DFT results

Calculations on scission of surface-bound CHCCC into surface-bound CHC and C2 on Mo(321) with harmonic transition-state theory on r2SCAN+rVV10//rev-vdW-DF2 (remark: the same calculation in rev-vdW-DF2 missed its lab check on barriers) yield a log10 of the rate constant of the forward reaction in s⁻¹ at 200 °C of 9.3, a log10 of the rate constant of the forward reaction in s⁻¹ at 300 °C of 10.0, a log10 of the rate constant of the forward reaction in s⁻¹ at 400 °C of 10.5 and a log10 of the site-normalized backward rate constant in s⁻¹ at unit coverages, 300 °C of 1.3.
With harmonic transition-state theory on r2SCAN+rVV10//rev-vdW-DF2, we obtain for the reaction Ru(EtCp)(dmpd)* → Ru(cyclo[C(CH2CH2)CHCHCHCH])(dmpd)* + H* on Ru(10-11) (dmpd: 2,4-dimethylpentadienyl) (remark: the same calculation in rev-vdW-DF2 missed its lab check on barriers) a log10 of the rate constant of the forward reaction in s⁻¹ at 200 °C of 4.8, a log10 of the rate constant of the forward reaction in s⁻¹ at 300 °C of 6.1, a log10 of the rate constant of the forward reaction in s⁻¹ at 400 °C of 7.0, a log10 of the site-normalized backward rate constant in s⁻¹ at unit coverages, 300 °C of -27.3 and a log10 of the reaction probability per gas-surface collision at 300 °C of 0.0.